Calculated properties

Compound, Symmetry, Method, Wire-grid extinction ratio at 365 nm [dB], Wire-grid transmittance at 365 nm [%]
BaPt5Ge2, Immm, "Meep, on r2SCAN", 22.3, 65